Simulation summary

With HISS, we obtain for model 2 of the a-SiO2/a-InGaZnO4 interface with a nearby O vacancy and added S (1.7 Å into the amorphous SiO2 from interface 1) (remark: one site in one model; the same calculation in HSE06 missed its lab check) a trap energy ET − EV for the +2/0 transition, with respect to the a-InGaZnO4 valence band of 1.89 eV.

Calculations on O vacancy with added S near the amorphous Al2O3/amorphous InGaZnO4 interface (0.6 Å into the amorphous Al2O3 from interface 1) with TASK (remark: one site in one model; a metastable level in HSE06; the passivant doesn't stay bonded at the defect; includes a wider rearrangement of the stack; its depth differs with its charge; the same calculation in HSE06 missed its lab check) yield a trap energy ET − EV for the +4/+3 transition, with respect to the a-InGaZnO4 valence band of 1.63 eV.